First-principles data

Formula, Space group, System, Functional, Remark, Result, experiment
LiZrIrSi, F-43m, -, vdW-DF-cx, -, direction-averaged hole mass mh (harmonic mean) 0.670 m_0, -
Zr-W compound Zr3W2, I4/mmm, constrained to the Ta3W2 lattice, GGA-PBEsol, without LO-TO splitting, highest optical phonon frequency at Γ 241 1/cm, -
CaAuSi, P-6m2, -, HSE06 hybrid DFT, -, N(E) within ~0.2 eV of EF 0.303 states/eV per atom; avg. Fermi velocity vF 8.495 10⁵ m/s, -
LaY2NC2, P-3m1, -1% biaxial strain in the (0001) plane, PET-OMAD-S (machine-learned potential), without LO-TO splitting, highest optical phonon frequency at Γ 465 1/cm, -
In2BP3, I-4m2, "+3% uniaxial strain along [001], other dimensions held", HSE06 hybrid DFT, -, computed smallest valence-to-conduction band gap at the same k-point 1.038 eV, -
Ba2CdO3, Immm, -, MN12-SX, -, computed smallest valence-to-conduction band gap at the same k-point 3.267 eV, -
Ta-Mo-Au compound TaMoAu2, Cmmm, -, PET-OMAD-S (machine-learned potential), without LO-TO splitting, highest optical phonon frequency at Γ 186 1/cm, -
LaPO3, R3m, constrained to the LaAsO3 lattice, GGA-PBEsol, -, computed smallest valence-to-conduction band gap at the same k-point 3.340 eV, -
Al2CO, P-4m2, +1% biaxial strain in the (001) plane, GGA-PBEsol, -, volume per atom 11.1 Å3/atom, -
Ag2VPO6, C2/m, under 2 GPa pressure, r2SCAN meta-GGA, without LO-TO splitting, highest optical phonon frequency at Γ 1075 1/cm, -
Ge5SSe2Te2, R3m, -, GGA-PBEsol, -, direction-averaged hole mass mh (harmonic mean) 0.112 m_0, -
Zr-Ni-Cu-Al compound ZrNiCuAl, P-6m2, -, GGA-PBEsol, -, bulk resistivity at room temperature 48.2 μΩ·cm, -
Cd3Zn3S2Te4, Cm, biaxially strained by +1.5% in the (001) plane, r2SCAN meta-GGA, without LO-TO splitting, highest optical phonon frequency at Γ 269 1/cm, -
scandium lead antimonide (Sc2PbSb), R-3m, -, HSE06 hybrid DFT, -, elastic stiffness coefficient c13 53.35 GPa; elastic stiffness coefficient c33 102.8 GPa; elastic stiffness coefficient c44 46.60 GPa; Poisson's ratio (Hill) 0.330; isotropic aggregate VP 3.812 km/s; transverse sound velocity vt of the polycrystalline aggregate 1.919 km/s, -
NiAuSn4, P4/mmm, -, MACE-MPA-0 (machine-learned potential), -, volume per atom 23.7 Å3/atom, -
titanium osmium silicide (TiOs2Si), Fm-3m, -, GGA-PBEsol, -, N(E) within ~0.2 eV of EF 0.048 states/eV per atom, -
cobalt disilicide, I4/mcm, -, r²SCAN+rVV10, -, ΔHf -0.24 eV per atom, CoSi2 (Fm-3m): formation enthalpy -0.356 eV/atom (298 K)
B19 VPt, Pmma, under uniaxial strain of +1.6% in the [010] direction, HSE06 hybrid DFT, -, N(E) within ~0.2 eV of EF 0.770 states/eV per atom; avg. Fermi velocity vF 4.027 10⁵ m/s; strain energy Es 5.177 meV per atom; uniaxial stress σ (positive in tension) 7.367 GPa, -
B2NP, Pmn21, -, GGA-PBEsol, -, transverse sound velocity vt of the polycrystalline aggregate 7.967 km/s; elastic Debye temperature θD 1275 K, -
2H-tin(IV) sulfide, P-3m1, under uniaxial strain of -2% in the [1-100] direction, optPBE-vdW, -, volume per atom 24.0 Å3/atom, -
Mg-Au-Al compound MgAu2Al, P4/mmm, -, MACE-MPA-0 (machine-learned potential), -, bulk modulus B0 96 GPa, -
PdPtS2, I4122, -, PBEsol+DMFT, -, largest paramagnetic-state d-shell local moment at long times 0.000 Bohr magnetons; largest instantaneous d-electron local moment 0.829 Bohr magnetons, -
Hf-Ag compound HfAg, P21/m, -, r2SCAN meta-GGA, -, volume per atom 19.7 Å3/atom, -
Ba2Sr2Ca4Si3Ge, I4mm, -, GAM, -, volume per atom 33.5 Å3/atom, -